## amorphous hafnium aluminum lanthanum oxynitride (Hf0.5Al0.25La0.25O1.476N0.182)
r²SCAN+rVV10 results
remark: a learned potential made the glass; this method failed its lab check; its conductivities tend to be low
κAF at room temperature: 0.774 W/(m K)
thermal diffusivity coefficient at room temperature: 0.329 mm²/s

## amorphous Si56Mg44 oxynitride with 21% N
r²SCAN+rVV10 results
remark: a learned potential made the glass; this method failed its lab check; its conductivities tend to be low
κAF at room temperature: 1.14 W/(m K)
thermal diffusivity coefficient at room temperature: 0.512 mm²/s

## amorphous Hf0.54Si0.36Al0.1O1.95
r²SCAN+rVV10 results
remark: a learned potential made the glass; this method failed its lab check; its conductivities tend to be low
κAF at room temperature: 0.673 W/(m K)
thermal diffusivity coefficient at room temperature: 0.300 mm²/s

## amorphous Se0.33As0.23Ga0.23Ge0.21
r²SCAN+rVV10 results
remark: a learned potential made the glass; this method failed its lab check; its conductivities tend to be low
κAF at room temperature: 0.231 W/(m K)
thermal diffusivity coefficient at room temperature: 0.148 mm²/s

## amorphous Al0.43Ti0.36Hf0.21O1.78
r²SCAN+rVV10 results
remark: a learned potential made the glass; this method failed its lab check; its conductivities tend to be low
κAF at room temperature: 1.10 W/(m K)
thermal diffusivity coefficient at room temperature: 0.421 mm²/s

## amorphous S0.69Se0.24As0.07
r²SCAN+rVV10 results
remark: a learned potential made the glass; this method failed its lab check; its conductivities tend to be low
κAF at room temperature: 0.139 W/(m K)
thermal diffusivity coefficient at room temperature: 0.106 mm²/s

## amorphous Ge50Sb10Sn10Te30
r²SCAN+rVV10 results
remark: a learned potential made the glass; this method failed its lab check; its conductivities tend to be low
κAF at room temperature: 0.197 W/(m K)
thermal diffusivity coefficient at room temperature: 0.142 mm²/s

## amorphous Zr0.72Ta0.28O2.14
r²SCAN+rVV10 results
remark: a learned potential made the glass; this method failed its lab check; its conductivities tend to be low
κAF at room temperature: 0.934 W/(m K)
thermal diffusivity coefficient at room temperature: 0.381 mm²/s

## amorphous La51Al34Zr15 oxynitride with 16% N
r²SCAN+rVV10 results
remark: a learned potential made the glass; this method failed its lab check; its conductivities tend to be low
κAF at room temperature: 0.741 W/(m K)
thermal diffusivity coefficient at room temperature: 0.349 mm²/s

## amorphous Ge0.44Te0.31Sb0.14Se0.11
r²SCAN+rVV10 results
remark: a learned potential made the glass; this method failed its lab check; its conductivities tend to be low
κAF at room temperature: 0.166 W/(m K)
thermal diffusivity coefficient at room temperature: 0.123 mm²/s

## amorphous Si oxynitride with 59% N
r²SCAN+rVV10 results
remark: a learned potential made the glass; this method failed its lab check; its conductivities tend to be low
κAF at room temperature: 1.19 W/(m K)
thermal diffusivity coefficient at room temperature: 0.604 mm²/s

## amorphous Se0.62Sb0.28Te0.1
r²SCAN+rVV10 results
remark: a learned potential made the glass; this method failed its lab check; its conductivities tend to be low
κAF at room temperature: 0.162 W/(m K)
thermal diffusivity coefficient at room temperature: 0.125 mm²/s

## amorphous Ge32As7Se61
r²SCAN+rVV10 results
remark: a learned potential made the glass; this method failed its lab check; its conductivities tend to be low
κAF at room temperature: 0.163 W/(m K)
thermal diffusivity coefficient at room temperature: 0.124 mm²/s

## amorphous Ti0.79Al0.21Ox
r²SCAN+rVV10 results
remark: a learned potential made the glass; this method failed its lab check; its conductivities tend to be low
κAF at room temperature: 1.25 W/(m K)
thermal diffusivity coefficient at room temperature: 0.482 mm²/s

## amorphous Hf62Al22Si8Zr8 oxide
r²SCAN+rVV10 results
remark: a learned potential made the glass; this method failed its lab check; its conductivities tend to be low
κAF at room temperature: 0.798 W/(m K)
thermal diffusivity coefficient at room temperature: 0.322 mm²/s

## amorphous SiGeOx (Si:Ge = 87:13)
r²SCAN+rVV10 results
remark: a learned potential made the glass; the cells have voids; this method failed its lab check; its conductivities tend to be low
κAF at room temperature: 0.853 W/(m K)
thermal diffusivity coefficient at room temperature: 0.511 mm²/s

## amorphous Ti63Nb24La13 oxide
r²SCAN+rVV10 results
remark: a learned potential made the glass; this method failed its lab check; its conductivities tend to be low
κAF at room temperature: 0.955 W/(m K)
thermal diffusivity coefficient at room temperature: 0.392 mm²/s

## amorphous In50Sn50 oxide
r²SCAN+rVV10 results
remark: a learned potential made the glass; this method failed its lab check; its conductivities tend to be low
κAF at room temperature: 0.800 W/(m K)
thermal diffusivity coefficient at room temperature: 0.322 mm²/s

## amorphous Si57K30P13 oxide
r²SCAN+rVV10 results
remark: a learned potential made the glass; this method failed its lab check; its conductivities tend to be low
κAF at room temperature: 0.588 W/(m K)
thermal diffusivity coefficient at room temperature: 0.343 mm²/s

## amorphous Hf54Al46 oxynitride with 44% N
r²SCAN+rVV10 results
remark: a learned potential made the glass; this method failed its lab check; its conductivities tend to be low
κAF at room temperature: 0.804 W/(m K)
thermal diffusivity coefficient at room temperature: 0.332 mm²/s

## amorphous Se0.76Ge0.24
r²SCAN+rVV10 results
remark: a learned potential made the glass; this method failed its lab check; its conductivities tend to be low
κAF at room temperature: 0.138 W/(m K)
thermal diffusivity coefficient at room temperature: 0.110 mm²/s

## amorphous Hf0.46Si0.39La0.15O1.93
r²SCAN+rVV10 results
remark: a learned potential made the glass; this method failed its lab check; its conductivities tend to be low
κAF at room temperature: 0.598 W/(m K)
thermal diffusivity coefficient at room temperature: 0.281 mm²/s

## amorphous Se0.42Sb0.25Si0.2Ge0.13
r²SCAN+rVV10 results
remark: a learned potential made the glass; this method failed its lab check; its conductivities tend to be low
κAF at room temperature: 0.146 W/(m K)
thermal diffusivity coefficient at room temperature: 0.114 mm²/s

## amorphous aluminum barium oxynitride (Al0.61Ba0.39O0.998N0.204)
r²SCAN+rVV10 results
remark: a learned potential made the glass; this method failed its lab check; its conductivities tend to be low
κAF at room temperature: 0.661 W/(m K)
thermal diffusivity coefficient at room temperature: 0.344 mm²/s